Simulation summary

Task: estimate the SevenNet-0 (machine-learned potential) result for LiCuSc2S4 (I-42m, #121).
Answer: average volume per atom 22.3 Å3/atom

Task: estimate the r2SCAN result for YPt2In (Fm-3m, #225) (keeping the ScPt2In lattice).
Answer: avg. NN distance rNN 2.839 angstrom and average Y-site bond length (8 nearest neighbors) 2.839 angstrom

Q: What does r2SCAN+rVV10 give for CoBiS4 (C2/m, #12) (remark: without LO-TO splitting)?
A: The highest-frequency Γ mode without LO–TO splitting is 340 cm-1.

Task: estimate the LDA result for MgZn3S3Se (Amm2) (-2% biaxial strain in the (001) plane).
Answer: average volume per atom 20.1 Å3/atom

Task: estimate the HSE06 result for Ta3NbPd4 (I4/mmm).
Answer: formation energy -0.36 eV atom⁻¹

Task: estimate the PBEsol result for CaPdGa2Ge (I4mm).
Answer: formation energy -0.63 eV atom⁻¹

Q: What does WC give for stannite-type CuZn2InS4 (uniaxially strained by +2.4% along [110], zero transverse strain)?
A: The theoretical band gap Eg is 0.55 eV.

Task: estimate the HSEsol result for AgCu8 (I4/mmm, #139) (+0.8% equibiaxial strain in (001)).
Answer: strain energy 0.649 meV per atom and average in-plane stress (tensile positive) 0.743 GPa

Q: What does LDA give for Cu7Al (P-6m2, #187) (keeping the Zn7Al lattice)?
A: The DOS near EF (about ±0.2 eV) is 0.301 states/eV per atom.

Task: estimate the SevenNet-l3i5 (machine-learned potential) result for Ba2Sr2CaO5 (Cm).
Answer: largest normal-mode wavenumber at the simulation cell's Brillouin-zone center 353.9 cm-1

Task: estimate the PBEsol result for ordered Hf0.5Ti0.5Li (P4mm, #99) (keeping the HfTiAg2 lattice).
Answer: theoretical band gap Eg 0.00 eV

Q: What does r2SCAN+D3(BJ)+SOC give for Ag3TiF7 (Cm, #8) (remark: doubtful: it includes the strain energy of another functional's geometry)?
A: The formation energy is -2.29 eV atom⁻¹.